BaSi(BO₃)₂ (space group R3̄, rhombohedral) by r²SCAN -> electron density of states mass 1.8 m_e, effective density of conduction states at 300 K 6.2e+19 per cm³, distance to the next conduction band 0.15 eV, hole mass 3.6 m_e, hole density of states mass 4.4 m_e, effective density of valence states at 300 K 2.3e+20 per cm³
Sr₅Si₆ (space group Cmmm, orthorhombic) by r²SCAN (remark: metallic, and in good metals electrons carry most of the heat) -> bulk over shear modulus 1.41, longitudinal sound speed 5.29 km/s, transverse sound speed 3.20 km/s, mean sound speed 3.53 km/s, Debye temperature 354 K, minimum lattice thermal conductivity 0.74 W/(m K)
Rb₂AgCuF₆ (space group Fm3̄m, cubic) by r2SCAN shifted to the HSE06 gap -> direct absorption at 589 nm 81 per μm, efficiency of an ideal solar cell 0.5 μm thick by direct absorption 21.9 %
Ti₂NiPdCu₂Al₂ (space group P4̄m2, tetragonal) by r²SCAN -> field gradient Vzz (Al) 0.15 ×10²¹ V/m², field gradient's asymmetry (Al) 0.29, quadrupole coupling size (Al) 0.522 MHz, highest NQR line (Al) 0.154 MHz
Sr10Cu5W4MoO30 (space group I4/m) by r2SCAN shifted to the HSE06 gap -> onset of direct absorption at 1 per μm 3.45 eV, theoretical onset above band gap 0.31 eV, onset of direct absorption at 10 per μm 4.01 eV, direct absorption at 589 nm 0.00 per μm, efficiency of an ideal solar cell 0.5 μm thick by direct absorption 1.4 %
Cu2Ti5S10 (space group P-1) by r²SCAN -> states at the Fermi level 0.45 per eV per atom
Mg₃Ni₄Sn₂ (space group P3̄m1, trigonal) by r²SCAN -> interband ε2 (0.5 eV) 57, interband ε2 (0.75 eV) 20, interband ε2 (1 eV) 11, interband ε2 (1.25 eV) 12, interband ε2 (1.5 eV) 12, interband ε2 (2 eV) 15
KNa₂RhF₈ (space group P2/m, monoclinic) by r²SCAN -> site moments (Rh) 0.72 μB